compound; system; theory; remark; isotropic HFCC of niobium-93 [MHz]; anisotropic hyperfine constant b of ⁹³Nb (A∥ = a + 2b) [MHz]
baddeleyite (ZrO2); Nb(Zr)–F(i) center, charge +1, spin 1/2, about C1 symmetry, nucleus: Nb with 7 O at 1.91 to 2.33 Å, part of the defect, 3.91 Å from the atom with the most spin; r2SCAN on HSE06 geometries; "transition-metal guests' couplings missed their lab check; a lower, rearranged state exists; in a test radical the isotropic part was over 25% off the all-electron value"; 1.18; 0.33